Within DD-PBE0 on HSE06 geometries, the Zn_{Ga}–Al_{Ga} complex in monoclinic Ga₂O₃ (charge +1, spin 1, on the Ga site with 4 O at a mean 1.84 Å and the Ga site with 6 O at a mean 2.00 Å, about C1 symmetry, nucleus: O with 3 Ga at 1.86 to 2.01 Å, 2.41 Å from the atom with the most spin) is found to have an isotropic part of the ¹⁷O hyperfine tensor of -23.8 MHz, an axial component of the ¹⁷O hyperfine tensor, (A∥ − A_iso)/2 of -17.6 MHz, a ¹⁷O quadrupole coupling constant of 1.79 MHz and a spin density integrated over the atom's Voronoi cell of 0.204 electrons. Within DD-PBE0 on HSE06 geometries, Ir on Ti's site in rutile TiO2 [P42/mnm] (charge +1, spin 1, about D2h symmetry, nucleus: O with 3 Ti at 1.88 to 1.99 Å, 5.39 Å from the atom with the most spin, mean of 4 alike) is found to have an isotropic part of the ¹⁷O hyperfine tensor of -0.24 MHz, an axial component of the ¹⁷O hyperfine tensor, (A∥ − A_iso)/2 of -0.39 MHz and a spin density integrated over the atom's Voronoi cell of 0.005 electrons. Bi on Zr's site in monoclinic ZrO2 [P21/c] (charge 0, spin 1/2, about C1 symmetry, nucleus: O with 3 Zr at 2.13 to 2.26 Å and 1 Bi at 2.35 Å, 2.35 Å from the atom with the most spin) was studied in PBEsol on HSE06 geometries (remark: this charge is never the stable one), where its isotropic part of the ¹⁷O hyperfine tensor equals -20.1 MHz, its axial component of the ¹⁷O hyperfine tensor, (A∥ − A_iso)/2 equals -8.82 MHz, its ¹⁷O quadrupole coupling constant equals -2.03 MHz and its spin density integrated over the atom's Voronoi cell equals 0.060 electrons. The Re_{Mg} defect in rock-salt MgO (charge +1, spin 1, about D4h symmetry, nucleus: O with 5 Mg at 2.10 to 2.13 Å and 1 Re at 2.13 Å, 2.13 Å from the atom with the most spin, mean of 4 alike) was studied in r2SCAN on HSE06 geometries (remark: in a test radical the isotropic part was over 25% off the all-electron value), where its isotropic part of the ¹⁷O hyperfine tensor equals -3.22 MHz and its axial component of the ¹⁷O hyperfine tensor, (A∥ − A_iso)/2 equals -3.46 MHz. The Y_{Hf}–P_{Si} complex in tetragonal HfSiO₄ [I4₁/amd, tetragonal] (charge +1, spin 1/2, about Cs symmetry, nucleus: O with 1 Si at 1.69 Å, 1 Hf at 2.25 Å and 1 Y at 2.48 Å, with the most spin) was studied in DD-PBE0 on HSE06 geometries, where its isotropic part of the ¹⁷O hyperfine tensor equals -46.9 MHz, its axial component of the ¹⁷O hyperfine tensor, (A∥ − A_iso)/2 equals -114 MHz, its ¹⁷O quadrupole coupling constant equals -12.7 MHz and its spin density integrated over the atom's Voronoi cell equals 0.749 electrons. Within HSE06, the Sc_{Al} defect in α-Al₂O₃ [R3̄c, rhombohedral] (charge +1, spin 1/2, about C1 symmetry, nucleus: O with 3 Al at 1.85 to 1.95 Å and 1 Sc at 2.04 Å, 2.49 Å from the atom with the most spin) is found to have an isotropic part of the ¹⁷O hyperfine tensor of -7.48 MHz, an axial component of the ¹⁷O hyperfine tensor, (A∥ − A_iso)/2 of -9.26 MHz, a ¹⁷O quadrupole coupling constant of 1.91 MHz, a quadrupolar asymmetry parameter η_Q of 0.81, a spin density integrated over the atom's Voronoi cell of 0.051 electrons and a N_s↑ − N_s↓ in the atom's PAW sphere of 0.001 electrons. Within HSE06, Ca on Hf's site next to S on O's site in monoclinic HfO2 [P21/c] (charge +1, spin 1/2, on the O site with 3 Hf at a mean 2.08 Å, about C1 symmetry, nucleus: O with 3 Hf at 2.07 to 2.27 Å and 1 Ca at 2.33 Å, 3.27 Å from the atom with the most spin) (remark: this charge is never the stable one) is found to have an isotropic part of the ¹⁷O hyperfine tensor of -3.38 MHz, an axial component of the ¹⁷O hyperfine tensor, (A∥ − A_iso)/2 of -2.32 MHz, a ¹⁷O quadrupole coupling constant of 1.75 MHz, a quadrupolar asymmetry parameter η_Q of 0.14, a spin density integrated over the atom's Voronoi cell of 0.016 electrons and a net p-electron spin within the atom's projector augmented-wave sphere of 0.011 electrons. Within PBEsol on HSE06 geometries, La on Zr's site next to N on O's site in HfZrO4 [Pc] (polar orthorhombic phase, Hf and Zr in alternate (001) planes, charge +1, spin 1/2, on the O site with 2 Hf and 2 Zr at a mean 2.19 Å, about C1 symmetry, nucleus: O with 2 Zr at 2.12 to 2.27 Å and 2 Hf at 2.13 to 2.36 Å, 2.67 Å from the atom with the most spin) is found to have an isotropic part of the ¹⁷O hyperfine tensor of -2.51 MHz, an axial component of the ¹⁷O hyperfine tensor, (A∥ − A_iso)/2 of -2.79 MHz, a ¹⁷O quadrupole coupling constant of -1.13 MHz and a spin density integrated over the atom's Voronoi cell of 0.017 electrons. Within HSE06, the V_{O}–Ca_{Y} complex in cubic Y₂O₃ (charge 0, spin 1/2, on the Y site with 6 O at a mean 2.28 Å, about C1 symmetry, nucleus: O with 4 Y at 2.23 to 2.30 Å, 2.23 Å from the atom with the most spin) is found to have an isotropic part of the ¹⁷O hyperfine tensor of -8.08 MHz, an axial component of the ¹⁷O hyperfine tensor, (A∥ − A_iso)/2 of -1.63 MHz, a ¹⁷O quadrupole coupling constant of -0.80 MHz, a quadrupolar asymmetry parameter η_Q of 0.60, a spin density integrated over the atom's Voronoi cell of 0.010 electrons and a N_s↑ − N_s↓ in the atom's PAW sphere of 0.001 electrons. The Kᵢ–C_{Si} complex in quartz (SiO₂) [P3₂21, trigonal] (charge 0, spin 1/2, about C1 symmetry, nucleus: O with 1 C at 1.38 Å, 1 Si at 1.64 Å and 1 K at 2.80 Å, 1.38 Å from the atom with the most spin) was studied in DD-PBE0 on HSE06 geometries, where its isotropic part of the ¹⁷O hyperfine tensor equals -10.7 MHz, its axial component of the ¹⁷O hyperfine tensor, (A∥ − A_iso)/2 equals -16.8 MHz, its ¹⁷O quadrupole coupling constant equals -9.35 MHz and its spin density integrated over the atom's Voronoi cell equals 0.084 electrons. N on O's site next to Y on Ge's site in alpha-quartz GeO2 [P3121] (charge 0, spin 1, about C1 symmetry, nucleus: O with 1 Ge at 1.71 Å and 1 Y at 2.09 Å, 2.82 Å from the atom with the most spin) was studied in HSE06, where its isotropic part of the ¹⁷O hyperfine tensor equals -7.21 MHz, its axial component of the ¹⁷O hyperfine tensor, (A∥ − A_iso)/2 equals -2.80 MHz, its ¹⁷O quadrupole coupling constant equals -5.91 MHz, its quadrupolar asymmetry parameter η_Q equals 0.09, its spin density integrated over the atom's Voronoi cell equals 0.032 electrons and its N_s↑ − N_s↓ in the atom's PAW sphere equals 0.002 electrons. Within HSE06, the Mg_{Zn}–Cu_{Zn} complex in wurtzite ZnO (charge 0, spin 1/2, about C1 symmetry, nucleus: O with 3 Zn at 1.96 to 1.97 Å and 1 Cu at 1.99 Å, 1.99 Å from the atom with the most spin) is found to have an isotropic part of the ¹⁷O hyperfine tensor of -6.58 MHz, an axial component of the ¹⁷O hyperfine tensor, (A∥ − A_iso)/2 of -5.53 MHz, a ¹⁷O quadrupole coupling constant of -0.77 MHz, a quadrupolar asymmetry parameter η_Q of 0.67, a spin density integrated over the atom's Voronoi cell of 0.027 electrons and a N_s↑ − N_s↓ in the atom's PAW sphere of 0.001 electrons.